When a 4-atom Sb cluster on bare Ge(100), with buckled dimers (p(2×2)) (lowest form found, unreacted with the surface) is calculated with HSE06+D3(BJ)//r2SCAN+rVV10 (remark: the same calculation in r2SCAN+rVV10 missed its lab check; may include a change of the surface itself; the intact adatom is only metastable), the average adatom–adatom binding energy per atom of the cluster, isolated-adatom reference (positive = attractive) is 0.68 eV.
We ran ωB97M-V/SMD//B3LYP-D4 with no outer waters on aqueous-phase [Ni(NH3)(H2O)5]3+ (octahedral, spin multiplicity 2) and found that its IAO-derived charge on the nickel atom is 1.57 e, its intrinsic atomic orbital charge on the ammonia ligand is 0.49 e, its ⟨q_IAO⟩ of the H₂O ligands is 0.19 e, its max q_IAO(H) is 0.462 e and its electron spin population at the nickel centre is 0.94.
We ran r2SCAN+rVV10 on Hf(NMe2)4 adsorbed on bare zinc-blende ZnS(110) (coverage 0.82 per nm², intact) and found that its shortest adsorbate–surface Hf–S distance is 2.74 Å, its shortest adsorbate–surface N–Zn distance is 2.07 Å, its largest change in hafnium-nitrogen bond length on adsorption is 0.139 Å and its largest change in carbon-nitrogen bond length on adsorption is 0.025 Å.
When the reaction CH2NH2* → CHNH2* + H* on Si/Ti-terminated Ti5Si3(0001) is calculated with optB88-vdW//rev-vdW-DF2 (remark: the same calculation in rev-vdW-DF2 missed its lab check; the program warned about an electronic state; the barrier may be too low, as DFT didn't follow the whole path), the E_a from the adsorbed reactant is 0.99 eV.
We ran PBE0-D3(BJ) on r2SCAN+rVV10 geometries on the reaction Al-N + H2 → Al-H + H-N of one molecule with one Al-N bond in non-crystalline Al3O3N (lowest identified by screening such bonds) (remark: barely checked against measurements; a learned potential made the glass; probably about 0.2 eV too low, to judge by coupled cluster on molecules; the search is unsure in glasses with a metal) and found that its E_TS (vs. free gas + empty glass) is 1.14 eV.
We ran r2SCAN+rVV10 on the etch step *Zr + *OH + HF(g) + NH3(g) → *Zr-F + H2O(g) + NH3(g) (HF turning OH into H2O, with NH3 as the proton's relay) on hydroxylated monoclinic ZrO2(-111), with 2.3 terminal OH, 2.3 bridging OH and 2.3 H2O per nm² (1.33 nm² cell) (remark: not checked against measurements; a better way to the gas may need less; a higher saddle may lie on the way; the saddle covers only a later part of the step) and found that its maximum energy increase from any state to any later state along the reaction path, counting desorption is 1.93 eV.
We ran r2SCAN meta-GGA on a Ga atom (bonded to 4 O; 3.75 Å from the defect) at an O vacancy holding one H (charge -1; as H on metal; the missing O was bonded to 2 Ga and 2 Zn; nearest metals Ga at 1.1 Å, Ga at 1.7 Å, Zn at 2.3 Å, Zn at 2.4 Å and Zn at 3.5 Å) in amorphous Ga-Zn oxide (Ga:Zn = 1:1) (remark: such values missed their lab check; a learned potential made the glass; metals trap two of the electrons) and found that its ⁷¹Ga quadrupole coupling constant (C_Q) is 22.3 MHz and its quadrupolar asymmetry is 0.54.
When atomic Si adsorbed on Ni-terminated δ-Ni2Si(100) (axes b < a < c) precovered with 3.8 SiCl per nm² (1.05 nm² cell) is calculated with r2SCAN+rVV10//rev-vdW-DF2 (remark: the same calculation in rev-vdW-DF2 missed its lab check on clean surfaces; the surface itself rearranges), the change in E_ads with respect to the pristine surface (positive = less strongly bound) is -0.08 eV.